First-principles data

According to r2SCAN+rVV10, SrCdAlF$_{7}$ [Pbca, no. 61] has a net moment of 0.00 μB per atom.

At the r²SCAN level, Ta$_{2}$V$_{6}$Ru$_{16}$ZnGe$_{7}$ [Fm$\bar{3}$m, no. 225] (remark: the magnetic order is undecided) shows a net moment of 0.00 μB per atom.

At the r²SCAN level, Mn$_{2}$SiN$_{3}$ [Cmc2$_{1}$, no. 36] shows a net moment of 0.00 μB per atom.

At the r2SCAN+rVV10 level, MgSnSb$_{2}$ [I$\bar{4}$2d, no. 122] shows a net moment of 0.00 μB per atom.

According to r2SCAN+rVV10, Zr$_{2}$SnO$_{5}$ [Pnma, no. 62] has a net moment of 0.00 μB per atom.

According to r2SCAN+rVV10, CuInO(AsO$_{4}$) [P2$_{1}$/c, no. 14] (remark: the magnetic order is undecided) has a net moment of 0.12 μB per atom.

According to r2SCANh, Sr$_{2}$Ga$_{4}$Al$_{2}$O$_{11}$ [R$\bar{3}$c, no. 167] has a net moment of 0.00 μB per atom.

At the r2SCAN+rVV10 level, BiCrBPTe$_{6}$ [P2$_{1}$, no. 4] (remark: the magnetic order is undecided) shows a net moment of 0.31 μB per atom.

According to r²SCAN, Sc$_{2}$WN$_{4}$ [P2$_{1}$/c, no. 14] has a net moment of 0.00 μB per atom.

At the r2SCAN+rVV10 level, ZnB4Sb3 [P-1] shows a net moment of 0.00 μB per atom.

According to r²SCAN, Sc$_{2}$Hf$_{4}$O$_{11}$ [Amm2, no. 38] has a net moment of 0.00 μB per atom.

At the HSE06 level, Ac$_{4}$Ni$_{5}$Hf$_{4}$Sn$_{3}$Sb$_{2}$F$_{10}$ [P3m1, no. 156] shows a net moment of 0.00 μB per atom.

According to r²SCAN, V$_{4}$Pd$_{5}$Cu [P4/m, no. 83] has a net moment of 0.00 μB per atom.

At the r2SCAN+rVV10 level, GaC [P-1] shows a net moment of 0.00 μB per atom.

According to r²SCAN, ZrTa2Ge3 [Pbam] has a net moment of 0.00 μB per atom.

According to r²SCAN, Mg3InN3 [P-31m] has a net moment of 0.00 μB per atom.